Calculated properties

molybdenite (molybdenum disulphide) (space group P6₃/mmc), pair made of fluorine incorporated on the sulfur sublattice and oxygen incorporated on the sulfur sublattice, 2H polytype, at the measured lattice, charge +1, atom: Mo with 1 O at 2.04 Å, 1 F at 2.22 Å and 4 S at 2.38 Å, 2.0 Å from the defect | HSE06 ΔSCF on r2SCAN geometries (remark: such values missed their lab check, which had only other elements) | ΔEB(Mo 3d) relative to the perfect crystal: 1.01 eV
a-Al₂O₃ between two Mo(110) contacts (6.2 extra O/nm²), Mo atom (bonded to 1 O at 2.14 Å, 8 Mo at 2.64 to 3.17 Å and 1 Nb at 3.13 Å; bonded to the added Nb; in the electrode's outer plane) at Nb on Al's site (2.1 Å into the amorphous Al2O3 from the electrode's outer plane) in a stack | r2SCAN ΔSCF (remark: atoms' shifts narrowly missed their lab check; one small model of the interface; the stack has a lower, rebuilt form) | ΔEB(Mo 3d) relative to the same atom in the defect-free system: -0.12 eV